{"compound": "La2Rh5B4", "space_group": "Fmmm", "method": "r²SCAN", "magnetic moment [μB/atom]": 0.00}
{"compound": "BiV47N24", "space_group": "Cm", "method": "r²SCAN", "magnetic moment [μB/atom]": 0.00}